When a free-standing 0.74 nm diameter [2-1-10] nanowire of Re (P63/mmc) (8 atoms per repeat, 300 K, current along the wire) is calculated with r²SCAN (remark: not checked against measurements; partly reconstructed from the ideal cut), the ballistic conductance at E − E_F = -0.2 eV is 7.14 G₀, the ballistic conductance at E − E_F = -0.1 eV is 6.40 G₀, the ballistic conductance at E − E_F = +0.1 eV is 7.03 G₀ and the ballistic conductance at E − E_F = +0.2 eV is 7.17 G₀.